PBEsol predicts that the (110) surface of BiNbO4 (Cmc21) (7.6 Å film) has a surface formation energy of 0.5 J/m^2.
r2SCAN+rVV10 predicts that potassium hexachloromanganate(IV) (K₂MnCl₆) (No. 225) (remark: doubtful: it includes the strain energy of another functional's geometry) has a formation energy from the elements of -1.8 eV per atom.
MACE-MPA-0 (machine-learned potential) predicts that the (112̄0) face of CdGeTeO₆ (No. 149) (5.1 Å thick film) has a surface formation energy of 1.0 J/m^2.
HSE06 predicts that BaSrLa₈Mg₂ (No. 139) (remark: doubtful: it includes the strain energy of another functional's geometry) has a ΔH_mix relative to SrLa₄Mg (P4/mmm) and BaLa₄Mg (P4/mmm) of 0.305 meV/atom.
r2SCAN gives TaNbPd₆ (No. 187) a ρ of 12.41 g/cm^3, a ⟨d_NN⟩ of 2.736 Å, a cell parameter a of 5.507 Å, a lattice parameter c of 4.648 Å, a mean Nb–neighbor distance (12 nearest neighbors) of 2.781 Å and a mean Ta–neighbor distance (12 nearest neighbors) of 2.781 Å.
r2SCAN0 gives Zn₇S₆Te (No. 160) a calculated largest eigenvalue gap in the neighborhood of the Fermi level of 2.054 eV and a calculated ε(lowest unoccupied) − ε(highest occupied) of 2.054 eV.
r2SCAN predicts that a (101̄0)-oriented film of Cu₇Zn₂ (thickness of about 12 Å, with substitution of the outermost Cu by Ni) has a DOS near E_F (about ±0.2 eV) of 0.403 states/eV per atom.
HSE06 predicts that the (101̄0) face of VCu₂ (No. 191) (7.2 Å thick film) has a work function φ of 5.0 eV.
r2SCAN gives tetrapalladium sulfide (Pd₄S) (No. 114) a DOS near E_F (about ±0.4 eV) of 0.595 states/eV per atom.
PBEsol+DMFT predicts that Y₃NiAl₃Ge₂ (No. 189) has a largest paramagnetic-state d-shell local moment at long times of 0.082 μB, a largest instantaneous d-shell moment m_inst of 1.006 μB and a m*/m_band of 1.067.
r2SCAN predicts that a neutral vacant nickel site (site 3 of 3) in MnFe₅Pd₃Ni₃ (No. 8) (36-atom simulation cell) has a DOS near E_F (about ±0.4 eV) of 0.638 states/eV per atom, a spin polarisation near the Fermi level of -59.01 %, a net spin magnetisation per cell of 65.47 μB and a maximum spin magnetic moment on a single atom of 3.954 μB.
SevenNet-l3i5 (machine-learned potential) gives the (001) surface of Pb2O3 (Pnma) (8.8 Å film) a surface formation energy of 0.6 J/m^2.